Ta3CN2 [Amm2] | PBE | density of states within about 0.4 eV of the Fermi level: 0.226 states/eV per atom
CrZrHfN3 [I4mm] | MACE-MPA-0 (machine-learned potential) | bulk modulus: 241 GPa